Compound	Symmetry	System	Method	Remark	Result
the gas-phase dissociative ionization e⁻ + YEt2(NH2) → YEt(NH2)⁺ (rearranged) + C2H5 + 2 e⁻	-	-	PBE0-D3(BJ)//ωB97X-D3(BJ)	not checked against measurements	thermodynamic threshold (T = 0 K) 7.83 eV
amorphous SiO2 with 4.1 OH per nm²	-	etch step (*O)SiF3 + HCl(g) + NH3(g) → *OH + NH3(g) + SiClF3(g) (HCl breaking the last Si-O back bond, with NH3 as the proton's relay; once the site has reacted with 2 HF), at the Si that starts bonded to F at 1.56, F at 1.57, F at 1.57 and O at 1.60 Å, whose 1.60 Å bond breaks, 1.45 nm² cell	RPBE//r2SCAN+rVV10	r2SCAN+rVV10 missed its lab check on barriers; a barrierless path may exist; a higher saddle may lie on the way; one patch of a glass that a learned potential made; one site of one small amorphous model; the product is barely a minimum; the saddle covers only a later part of the step; the saddle covers only part of the step; the surface is metastable, as it has a lower form	energy barrier for the back reaction from the adsorbed product complex 0.01 eV
CaF<sub>2</sub>	Fm-3m	complex formed by La incorporated on the Ca sublattice and Na incorporated on the Ca sublattice, lowest-energy structure taken separately for each charge	HSE06	not checked against measurements	relaxation volume (charge state -1, electron reservoir at the VBM) 16.4 Å³; relaxation volume at charge -1, Fermi level at the bottom of the conduction band 4.2 Å³
corundum (Al<sub>2</sub>O<sub>3</sub>)	-	complex formed by Si incorporated on the Al sublattice and Si incorporated on the Al sublattice, lowest-energy structure taken separately for each charge	HSE06	the pair may not be bound; not checked against measurements	(2+/2−) defect level above the top of the valence band 6.45 eV; linear pressure coefficient of ε(+2/-2) − E<sub>VBM</sub> 40 meV/GPa; pressure dependence of the (+2/-2) level depth below E<sub>C</sub>, d(E<sub>C</sub> − E<sub>T</sub>)/dP 11 meV/GPa
the aqueous cleavage of the Si-O bond of Si(CH3)(OH)2-OSiH3 (a cluster model of a low-k organosilicate) by OH⁻	-	4 further explicit waters, etchant at 1 mol/L, associative path	ωB97M-V/C-PCM//B3LYP-D4	this method missed its lab check; the change with temperature is unreliable	base-10 logarithm of the per-bond Eyring rate in s⁻¹ at 80 °C and an etchant concentration of 1 mol L⁻¹ 3.9
initially clean GaAs(110) after adsorption of 1.5 H atoms per nm²	-	reaction H(g) → H(surface), 1.35 nm² slab cell	r2SCAN+rVV10	this method missed its lab check on metals	mean differential reaction energy over the range from zero to this coverage -2.42 eV
amorphous ternary oxide containing indium and gallium in a mole ratio of 1 to 5	-	Ga atom (with a share of the trapped electrons; neighbours O at 1.90, 1.90 and 1.94 Å; nearest metal Ga at 2.66 Å; 1.47 Å from the defect) at an O vacancy (charge 0; the missing O was bonded to 1 In and 2 Ga; nearest metals Ga at 1.5 Å, Ga at 1.7 Å, In at 2.2 Å, Ga at 3.5 Å and Ga at 3.6 Å)	HSE06 ΔSCF on r2SCAN geometries	not checked against measurements; a learned potential made the glass	gallium 2p core-level binding energy minus its mean value in the film without defects -0.40 eV
Si-rich a-SiN:H with 13 at.% H (Si<sub>52</sub>N<sub>56</sub>H<sub>16</sub> model)	-	reaction Si-H + NH3 → Si-NH2 + H2 of one molecule with one Si-H bond, at one 1.48 Å bond picked as typical, with the attacked Si bonded to H at 1.48, N at 1.75, N at 1.77 and Si at 2.41 Å, and the leaving H to 1 Si, with the molecule beside it, before it reacts	r2SCAN+rVV10	the glass is a bond-switching model; other bonds change too	q<sub>Bader</sub>(attacked Si) 2.08 e; atoms-in-molecules (AIM) net charge of the leaving hydrogen -0.66 e; Bader charge of the molecule-derived N -1.43 e; partial charge (Bader) on the transferred H 0.46 e
Si(100)-(2×1):H with one H bonded to each Si of every dimer	-	gain peak (mostly the antisymmetric deformation of CH3 bonded to Al) in the infrared difference spectrum (after less before, reacting groups only, field normal to the surface, 20 cm-1 line width) of the step Si-H* + AlMe3 → Si-AlMe2* + CH4, 1.2 nm² per periodic cell	r2SCAN+rVV10	not checked against measurements; the product may have lower forms	IR band strength gained per cell, quoted for a single line with the same peak height 3.6 km/mol
Ru	P6<sub>3</sub>/mmc	under uniaxial tension along [2-1-13], all other stress components relaxed	r2SCAN	-	elastic strain energy per atom under a tensile strain of 1% 2.1 meV/atom; elastic strain energy per atom under a tensile strain of 2.5% 12.9 meV/atom; elastic strain energy per atom under a tensile strain of 5% 48.1 meV/atom
gas-phase abstraction Ti(N(CH3)2)2Cl2 + O → Ti(CH3NCH2)(N(CH3)2)Cl2 + OH	-	-	transition-state theory with Eckart tunneling on PW6B95-D3(BJ)//ωB97X-D3(BJ)	not checked against measurements; in ωB97M-V at 300 °C it's limited by collisions, so only an upper bound; overstated, as the saddle lies below the reactants; the pair may be trapped as a complex	log₁₀ of the second-order rate constant (cm³ molecule⁻¹ s⁻¹) in the infinite-pressure limit at 100 °C -9.2; log₁₀ of the second-order rate constant (cm³ molecule⁻¹ s⁻¹) in the infinite-pressure limit at 200 °C -9.2; log₁₀ of the second-order rate constant (cm³ molecule⁻¹ s⁻¹) in the infinite-pressure limit at 300 °C -9.1; log₁₀ of the second-order rate constant (cm³ molecule⁻¹ s⁻¹) in the infinite-pressure limit at 400 °C -9.1
amorphous In-Ga-Zn oxide (In:Ga:Zn = 3:1:1)	-	O atom (bonded to 3 In and 1 Ga; 3.80 Å from the defect) at interstitial H (charge -1; as H on metal; nearest metals Zn at 1.6 Å, In at 2.0 Å, In at 2.7 Å, Ga at 3.1 Å and In at 3.4 Å)	r2SCAN	such values missed their lab check; a learned potential made the glass; usually not the lowest form at this charge	NQCC C_Q for ¹⁷O 2.23 MHz; η<sub>Q</sub> 0.74
[Cd(C<sub>2</sub>H<sub>8</sub>N<sub>2</sub>)<sub>2</sub>(H<sub>2</sub>O)<sub>2</sub>]²⁺ in aqueous solution	-	distorted octahedral, singlet, ligand bound by 4 amine N; ligand, in any protonation state: ethylenediamine	B3LYP-D4/C-PCM with no outer waters	-	O–H bond length for the most positively charged H 0.971 angstrom; zero-point energy correction 721.6 kJ/mol; CN of Cd 6
rutile GeO2	P42/mnm	F on O's site next to N on O's site, charge +1, spin 1/2, about C2v symmetry, nucleus: O with 3 Ge at 1.88 to 1.91 Å, 3.18 Å from the atom with the most spin, mean of 2 alike	DD-PBE0 on HSE06 geometries	-	isotropic ¹⁷O hyperfine constant A<sub>iso</sub> 0.45 MHz; uniaxial hyperfine constant b of the oxygen-17 nucleus (A∥ = a + 2b) -0.73 MHz; ¹⁷O NQCC 7.90 MHz; atomic spin population (Voronoi partitioning) 0.003 electrons
Rh adatom on Pd(111)	-	-	RPBE	the same calculation in r2SCAN+rVV10 missed its lab check on barriers; the slab's magnetism may be an artefact	E<sub>a</sub> for hopping along the fast-diffusion direction 0.094 eV
bare monoclinic HfO2(-111)	-	band of the rock of CH3 bonded to Si (the highest in wavenumber of 3 such; 3 modes per cell) at the reacting site after the step SiMe3Cl → SiMe3* + Cl*, 1.3 nm² cell	PBEsol	not checked against measurements; the product may have lower forms; rough, from few k-points	total in-plane IR intensity per cell (both components added) 380 km/mol